DFT results

| Formula | Space group | Method | Remark | Density ρ [g/cm^3] | ⟨dNN⟩ [Å] | a-axis length [Å] | Length of lattice vector c [Å] | ⟨d⟩ from the Ni site to its 2 NNs [Å] |
|---|---|---|---|---|---|---|---|---|
| rhombohedral potassium nickel phosphide K4NiP2 | R-3m, #166 | r²SCAN | not the ground state | 2.000 | 2.819 | 5.544 | 25.92 | 2.115 |